At the LDA on r2SCAN+rVV10 geometries level, a Wulff-shaped particle of α-PbO2-type (Pbcn) TiO2 (bare, from bulk and surface energies alone) (remark: the same calculation in r2SCAN+rVV10 missed its lab check; probably wrong, as the bulk phases come out in the wrong order) shows an equivalent sphere diameter above which it is more stable than the rutile (P42/mnm) phase (at that phase's density) of 16 nm.